Computed values

HSE06 run on CsLiTeBr5Cl (space group P1, No. 1) (remark: doubtful: it includes the strain energy of another functional's geometry) finished: ΔE_mix vs. P312 CsLiTeCl6 and P312 CsLiTeBr6 = 0.055 meV atom⁻¹